First-principles data

At the harmonic transition-state theory on r2SCAN+rVV10//rev-vdW-DF2 level, the reaction AlH(Me-amd)* → Al(Me-amd)* + H* on Al-terminated θ-CuAl2(001) (Me-amd: N,N'-dimethylacetamidinate) (remark: the same calculation in rev-vdW-DF2 missed its lab check on barriers) shows a base-10 logarithm of the forward reaction rate constant in s⁻¹ at 200 °C of 6.6, a base-10 logarithm of the forward reaction rate constant in s⁻¹ at 300 °C of 8.0, a base-10 logarithm of the forward reaction rate constant in s⁻¹ at 400 °C of 9.0 and a log10 of the reverse rate coefficient in s⁻¹ per surface site at 300 °C, for unit coverages of the reacting species of 10.4. According to ωB97M-V/SMD//B3LYP-D4, the GeF3-SnH3 cluster model of GeSn at the first transition state of germanium–tin bond scission by HF2⁻ in water (3 further explicit waters, etchant at 1 mol/L, associative path; at this point: Ge-F forms and H transfer) has a Ge-Sn WBO (bond to leaving group) of 0.84, an intrinsic atomic orbital (IAO) charge on the Ge center of 1.35 e, an IAO charge on the leaving Sn of 0.65 e and a bond order (Wiberg) of the nascent Ge–F bond of 0.16. At the DFT-PBEsol level, interstitial Na in ZrSiO4 (space group I41/amd) (in the lowest form on its migration path) (remark: not checked against measurements) shows a min eig(Pij), elastic dipole tensor, q = +1, EF − E_VBM = 0 (positive for expansion) of 3.6 eV, an elastic dipole tensor, middle principal component, q = +1, EF at VBM, positive if the defect expands the lattice of 10.0 eV and a P1 in the +1 charge state for EF = Ev (elastic dipole principal values ordered P1 ≥ P2 ≥ P3, positive for dilatation of the crystal) of 15.8 eV. At the PBE0-D3(BJ) level, the gas-phase reaction SiMe3(NC4H8) + HF → SiMe3F + pyrrolidine (NC4H8: pyrrolidino) (remark: not checked against measurements; the barrier from the reactants' complex may be much higher) shows a single-step enthalpy barrier at 298 K from separated reactants of 7.4 kJ mol⁻¹ and an activation entropy ΔS‡ at 298 K and 1 bar, elementary step, referenced to the isolated reactants of -155 J/(mol K). According to DFT (r2SCAN), an O atom (bonded to 4 Zn; 2.66 Å from the defect) at interstitial H (charge -1; as H on metal; nearest metals Zn at 1.7 Å, In at 1.9 Å, Zn at 2.6 Å, Zn at 2.8 Å and Zn at 3.2 Å) in amorphous In-Zn mixed oxide with a molar In-to-Zn ratio of 1:3 (remark: not checked against measurements; a learned potential made the glass; usually not the lowest form at this charge; without the cell's charged background, about 0.2 eV higher per unit of positive charge; with the core hole its sign may differ) has an initial-state chemical shift of the O 1s binding energy from its mean in the defect-free film of -0.15 eV and an O 1s binding energy shift in the initial-state approximation, relative to the same atom without the defect of -0.05 eV. At the RPBE-D3//r2SCAN+rVV10 level, HCOOH adsorbed on hydroxylated monoclinic HfO2(-111), with 2.3 terminal OH, 2.3 bridging OH and 2.3 H2O per nm² (coverage 0.76 per nm², reacted: split into CHO2 (on Hf) and H (on O), 1 O-H bond opened) (remark: not checked against measurements; other products may be lower) shows a reaction energy for chemisorption from the gas, with reaction at the surface (negative = exothermic) of -1.25 eV. According to PW6B95-D3(BJ)//ωB97X-D3(BJ) (ωB97X-V for some structures), the reactant complex of the gas-phase abstraction Ru(chd)(CO)3 + OH → Ru(cyclo[CH2CHCHCHCHCH])(CO)3 + H2O (doublet; chd: 1,3-cyclohexadiene) (remark: not checked against measurements) has an enthalpy relative to the separated reactants at 298 K of -109.1 kJ mol⁻¹. According to r2SCAN+rVV10, the band of the antisymmetric deformation of CH3 bonded to N (4 modes per cell) at the reacting site after the step N-H* + SiMe2(NMe2)2 → N-SiMe2(NMe2)* + HNMe2 on β-Si3N4(0001) with 6.0 NH2 and 6.0 NH per nm² (1.5 nm² cell) (remark: the product may have lower forms) has a contribution of the assigned motion to the band of 77 %. According to transition-state theory on r2SCAN+rVV10, (cyclopentadienyl)tris(dimethylamido)hafnium adsorbed on a full inhibitor layer of 2,2,6,6-tetramethyl-3,5-heptanedione (enol) (bound by Hthd → C11H19O2* + ½ H2; 1.3 per nm²) on clean tungsten (110) surface (1.48 nm² supercell) (remark: not checked against measurements; with estimated vibrations) has a kB T² d ln k_des/dT for molecular desorption at 250 °C of 0.67 eV, a log10 of the prefactor of molecular desorption in s⁻¹ at 250 °C of 19.1, a log10(k_des/s⁻¹) for molecular desorption at 150 °C of 11.1 and a log10(k_des/s⁻¹) for molecular desorption at 250 °C of 12.7. According to r2SCAN-D4//ωB97X-D3(BJ), the pre-reaction complex of the gas-phase protolysis TiCl4 + N2H4 → Ti(NH2NH)Cl3 + HCl (calculated as a singlet) (remark: not checked against measurements) has an enthalpy relative to the separated reactants at 298 K of -73.5 kJ mol⁻¹. According to CCSD(T) with measured sublimation enthalpies, the reaction of Rh(CH2CHCH2)(CO)2(g) with 1/4 O2(g) to give Rh(s), 5/6 CH3CHCH2(g) and 5/2 CO(g) has an enthalpy of reaction at 298 K of -0.69 eV. At the HSE06+rVV10 on r2SCAN+rVV10 geometries level, Mo on free-standing pristine 1L h-BN under +6% biaxial strain (tensile) (remark: the same calculation in r2SCAN+rVV10 missed its lab check) shows a binding energy at the most stable site, relative to the free atom (positive = bound) of 0.27 eV and a transition-state energy for penetration relative to the free atom of 3.19 eV. At the HSE06 (relaxed in HSE06) level, Cl on O's site in amorphous In-Ga oxide (In:Ga = 1:5) (at an O site originally bonded to Ga at 1.87 Å, Ga at 1.91 Å, Ga at 1.92 Å) (remark: a learned potential made the glass; not checked against measurements; one site in one model) shows a (+/−) transition level below the conduction band of -0.89 eV. At the ωB97M-V//PBE0-D3(BJ) level, gaseous [FeCl2]2 (remark: spin-contaminated; a ground state's spin is unsure) shows an energy of the nonet relative to the singlet of 6 kJ/mol. At the ωB97M-V/SMD//B3LYP-D4 with no outer waters level, the aqueous conversion of [La(OH)(H2O)7]²⁺ (dodecahedral, singlet) to [La(OH)(H2O)5]²⁺ (octahedral, singlet) (equation balanced using liquid H2O) (remark: not checked against measurements) shows a ΔG°(25 °C) of 10.3 kJ mol⁻¹. According to DFT (r2SCAN), a Ga atom (bonded to 4 O; 2.66 Å from the defect) at an O vacancy holding two H (charge 0; as two H on metals; the missing O was bonded to 2 In, 1 Ga and 1 Zn; nearest metals Ga at 1.7 Å, Zn at 2.1 Å, In at 2.5 Å, In at 2.8 Å and Ga at 2.9 Å) in low-density a-InGaZnO4 model with ρ = 5.53 g·cm⁻³ (remark: such values missed their lab check; a learned potential made the glass) has a ⁷¹Ga NMR quadrupolar coupling parameter C_Q of 15.9 MHz and a η (EFG) of 0.81.